First-principles data

crystal; case; method; remark; reaction energy with the products still adsorbed, referenced to the separated reactants [eV]; ΔE_rxn (separated reactants → separated products) [eV]; desorption energy E_des of the gas-phase product [eV]
a-HfO₂ slab with 6.7 surface OH per nm²; reaction O-H* + Ru(acac)3 → O-Ru(acac)2* + Hacac (Ru(acac)3 = tris(acetylacetonato)ruthenium), in-plane cell area 2.39 nm²; optB88-vdW//r²SCAN+rVV10; "not checked against measurements; one patch of a glass that a learned potential made"; -1.06; -0.49; 0.57